Task: estimate the ωB97M-V/SMD//B3LYP-D4 with no outer waters result for [Pt(C3H3O4)(H2O)3]+ in aqueous media (square planar, singlet, ligand bound by 1 carboxyl O, protonated at carboxyl O; ligand, in any protonation state: malonate).
Answer: Pt–ligand Wiberg bond order (carboxyl O donor) 0.45, Pt–Ow Wiberg bond index (min) 0.33 and highest WBI among the Pt–H2O bonds 0.41